r2SCAN predicts that lanthanum diffusing by the vacancy mechanism in WC (P-6m2) (replacing tungsten, with a tungsten-site vacancy as its partner) (remark: not checked against measurements; activation energies built on it missed their lab check) has an E_m in the (001) plane of 5.21 eV, an E_m (3D), upper bound of 5.24 eV and a highest transition-state energy among the impurity hops, referenced to the ground-state impurity–vacancy complex of 1.28 eV.
PBEsol on HSE06 geometries gives a Si dangling bond (backed by two O and one Si) with added F (charge 0; 1.7 Å into the amorphous SiO2 from the interface; nearest its centre are F at 0.8 Å, Si at 0.8 Å and O at 2.0 Å) in a stack of SiO2 on Si(110) (remark: atoms' shifts narrowly missed their lab check; one small model of the interface) a defect-induced initial-state Si 2p core-level shift for one atom 0.8 Å from the defect center of 0.58 eV, an average initial-state O 1s BE shift due to the defect for 2 atoms 2.0 Å from its center of 0.12 eV, a defect-induced initial-state Si 2p core-level shift for one atom 2.6 Å from the defect center of 0.10 eV, an initial-state O 1s core-electron binding energy shift (ΔCEBE) induced by the defect on one atom lying 3.2 Å from its centre, the lower in value of 2 classes at that radius of -0.13 eV, an initial-state O 1s BE shift due to the defect for the atom with the higher of 2 distinct values 3.2 Å from its center of -0.04 eV and a defect-induced initial-state O 1s core-level shift for one atom 3.5 Å from the defect center of 0.01 eV.